Ba2LaN2Cl in P-3m1 | r2SCAN+rVV10 | net magnetic moment 0.00 μB per atom
CaNbVO6 in P1 | r2SCAN+rVV10 | net magnetic moment 0.00 μB per atom
Cs2NaBP2 in Immm | r2SCAN meta-GGA | net magnetic moment 0.00 μB per atom
Ni2SbTe2 in R3m | r2SCAN+rVV10 | net magnetic moment 0.00 μB per atom
WI4Br2 in C2/m | HSE06+D3 | net magnetic moment 0.00 μB per atom
LuCuSb2 in P4/nmm | r2SCAN meta-GGA | net magnetic moment 0.00 μB per atom
Li2MgBi in Fm-3m | r2SCAN meta-GGA | net magnetic moment 0.00 μB per atom
NaLiYbIn4 in P-6m2 | GGA-PBE | net magnetic moment 0.00 μB per atom
Zr2Fe12P7 in P-6 | r2SCAN meta-GGA (remark: the magnetic order is undecided) | net magnetic moment 0.00 μB per atom
BeAs2 in I4122 | r2SCAN+rVV10 | net magnetic moment 0.00 μB per atom
WO3 in P31m | r2SCAN meta-GGA | net magnetic moment 0.00 μB per atom
Zr5Sn in Cmmm | r2SCAN meta-GGA | net magnetic moment 0.00 μB per atom
Ti5CuSb2 in I4/mcm | r2SCAN+rVV10 | net magnetic moment 0.00 μB per atom
baddeleyite-type niobium(V) oxynitride | r2SCAN+rVV10 | net magnetic moment 0.00 μB per atom
GeH3AsO6 in P63 | r2SCAN+rVV10 | net magnetic moment 0.00 μB per atom
ThAsN in I4/mmm | r2SCAN meta-GGA | net magnetic moment 0.00 μB per atom